Within SevenNet-l3i5 (machine-learned potential), I3InK (R-3, No. 148) is found to have a lowest optical phonon at the zone centre (negative if imaginary) of 27.63 cm⁻¹. Within DFT-LDA, Br3HSi (P63, No. 173) (at 8 GPa) is found to have a lowest optical phonon at the zone centre (negative if imaginary) of 74.64 cm⁻¹. CHg2LaOs2 (P4/mmm, No. 123) was studied in DFT-LDA, where its lowest optical phonon at the zone centre (negative if imaginary) equals 49.15 cm⁻¹. Within r2SCAN meta-GGA, NdSCl (P4/nmm) is found to have a lowest optical phonon at the zone centre (negative if imaginary) of 68.84 cm⁻¹. BaZn2Si (P63/mmc) was studied in PET-MAD-S 1.6 (machine-learned potential), where its lowest optical phonon at the zone centre (negative if imaginary) equals 63.40 cm⁻¹. F6GaMo (Fm-3m, No. 225) was studied in MACE-MPA-0 (machine-learned potential), where its lowest optical phonon at the zone centre (negative if imaginary) equals -93.03 cm⁻¹. Within PET-OMat-S (machine-learned potential), FeHfMnSn2 (I-4m2, No. 119) is found to have a lowest optical phonon at the zone centre (negative if imaginary) of 24.84 cm⁻¹. C16H22S8 (P-1, No. 2) was studied in r²SCAN+D3(BJ), where its lowest optical phonon at the zone centre (negative if imaginary) equals 36.17 cm⁻¹. Within MACE-MPA-0 (machine-learned potential), Pb3S5SnZn (R3m, No. 160) is found to have a lowest optical phonon at the zone centre (negative if imaginary) of -33.87 cm⁻¹. Within MACE-MPA-0 (machine-learned potential), NiRu2W (P4/mmm, No. 123) is found to have a lowest optical phonon at the zone centre (negative if imaginary) of 117.9 cm⁻¹. Mo4V9 (R-3m, No. 166) was studied in PET-OMat-S (machine-learned potential), where its lowest optical phonon at the zone centre (negative if imaginary) equals 81.64 cm⁻¹. Within DFT (PBEsol), AlMoNiTa (F-43m, No. 216) is found to have a lowest optical phonon at the zone centre (negative if imaginary) of 163.2 cm⁻¹. Rh4NiPt5 (P3m1) was studied in PET-OMat-S (machine-learned potential), where its lowest optical phonon at the zone centre (negative if imaginary) equals 14.09 cm⁻¹. Within SevenNet-0 (machine-learned potential), CuPd7 (Fm-3m, No. 225) is found to have a lowest optical phonon at the zone centre (negative if imaginary) of 58.05 cm⁻¹. Within SevenNet-0 (machine-learned potential), Ba2SrHf3O9 (P4/mmm) is found to have a lowest optical phonon at the zone centre (negative if imaginary) of 29.15 cm⁻¹. CN3Nb2Zr2 (Imm2, No. 44) was studied in SevenNet-l3i5 (machine-learned potential), where its lowest optical phonon at the zone centre (negative if imaginary) equals 110.6 cm⁻¹. Within rigid-ion Morse (force field), GeMg6O8 (Fm-3m, No. 225) is found to have a lowest optical phonon at the zone centre (negative if imaginary) of 166.5 cm⁻¹. Al2Mo2V3 (R-3m, No. 166) was studied in MACE-MPA-0 (machine-learned potential), where its lowest optical phonon at the zone centre (negative if imaginary) equals 104.6 cm⁻¹. Au2CoSn (Fm-3m, No. 225) was studied in DFT (PBEsol) (remark: not the ground state), where its lowest optical phonon at the zone centre (negative if imaginary) equals 88.75 cm⁻¹. Within DFT (PBEsol), ScGaN2 (P3m1) is found to have a lowest optical phonon at the zone centre (negative if imaginary) of 145.9 cm⁻¹, a mean electronic relative permittivity of 6.603 and a long-wavelength refractive index (mean over directions) of 2.570. Within PET-MAD-S 1.6 (machine-learned potential), O6P2Ra (P-31m, No. 162) is found to have a lowest optical phonon at the zone centre (negative if imaginary) of 77.05 cm⁻¹. Within DFT (PBEsol), Pb3SSe3Zn (Cm, No. 8) is found to have a lowest optical phonon at the zone centre (negative if imaginary) of 34.65 cm⁻¹. Within PET-OMat-S (machine-learned potential), MgNi2Si3 (I4/mmm, No. 139) is found to have a lowest optical phonon at the zone centre (negative if imaginary) of 67.57 cm⁻¹. Within PET-OMat-S+D3(BJ) (machine-learned potential), SnSSe (P63mc) (+3% biaxial strain in the (0001) plane) is found to have a lowest optical phonon at the zone centre (negative if imaginary) of 27.28 cm⁻¹. Within vdW-DF3-opt2, AlB2 (P6/mmm) is found to have a lowest optical phonon at the zone centre (negative if imaginary) of 281.7 cm⁻¹. Within r2SCAN meta-GGA, hexagonal La2O2S (P-3m1) is found to have a lowest optical phonon at the zone centre (negative if imaginary) of 103.2 cm⁻¹. Within PET-OMAD-S (machine-learned potential), ZrTi5AlSb2 (Amm2) is found to have a lowest optical phonon at the zone centre (negative if imaginary) of 82.75 cm⁻¹. Within DFT (PBEsol), Cu4GeSb3 (Pm-3m, No. 221) is found to have a lowest optical phonon at the zone centre (negative if imaginary) of 25.44 cm⁻¹. Fe3Mn2Ni3 (R-3m, No. 166) was studied in PET-OMat-S (machine-learned potential), where its lowest optical phonon at the zone centre (negative if imaginary) equals 64.55 cm⁻¹. Within HSE06+D3(BJ), As2C2F12N2Te4 (P21/c, No. 14) (at 4 GPa) is found to have a lowest optical phonon at the zone centre (negative if imaginary) of 24.53 cm⁻¹. Cd6MgTe7 (R3m, No. 160) was studied in PET-MAD-S 1.6+D3(BJ) (machine-learned potential), where its lowest optical phonon at the zone centre (negative if imaginary) equals 14.59 cm⁻¹. Co4MoPt (F-43m, No. 216) was studied in MACE-MPA-0 (machine-learned potential), where its lowest optical phonon at the zone centre (negative if imaginary) equals 40.88 cm⁻¹.